Calculations on Rb3As [Fm-3m] with HSE06 yield a formation energy per atom of -0.25 eV/atom.

Calculations on tetragonal RuCu3Al4 [P4/mmm] with HSE06 yield a formation energy per atom of -0.42 eV/atom.